Computed values

Rb<sub>2</sub>S<sub>7</sub>Sb<sub>4</sub> (space group P-1) by r2SCAN with independent particles and HSE06's gap, where absorption reaches 1 per μm -> photon energy at which the absorption coefficient reaches 1 μm⁻¹ 2.78 eV
Ca<sub>3</sub>Mo<sub>2</sub>O<sub>7</sub> (space group Cc) by r2SCAN+U+rVV10 -> four-phonon contribution to the total scattering rate of heat-carrying phonons at 300 K (BTE, r2SCAN+U) 4.0 %, thermal-conductivity-weighted median phonon mean free path Λ<sub>50</sub> at 300 K (Boltzmann transport, r2SCAN with Hubbard U) 41.8 nm
spinel MgSe<sub>4</sub>Tm<sub>2</sub> by TASK (remark: 4f levels left out) -> calculated energy difference ΔE<sub>g</sub> between the smallest direct and fundamental band gaps in TASK 0.00 eV
AgInMg<sub>2</sub>Se<sub>4</sub> (space group Cm) by HSE06 -> atomic volume 27.3 A^3/atom